We ran PBEsol ΔSCF on HSE06 geometries on a Si atom (bonded to 3 O at 1.62 Å and 1 Si at 2.44 Å; 1.1 Å from the defect's centre; 2.3 Å into the amorphous SiO2 from the interface) at an O vacancy (charge 0; 1.4 Å into the amorphous SiO2 from the interface) in a stack of model structure 2 for the SiO2-on-Si(001) system (remark: atoms' shifts narrowly missed their lab check; one small model of the interface; the frozen core made Si's shifts 12% too large in test molecules; includes this model's interface dipole) and found that its Si 2p XPS chemical shift from the mean binding energy inside the defect-free silicon is 2.71 eV, its ΔE_init(Si 2p) relative to the mean binding energy inside the defect-free Si is 1.35 eV and its Si 2p XPS shift, screening part (ref. average peak position inside defect-free silicon) is 1.36 eV.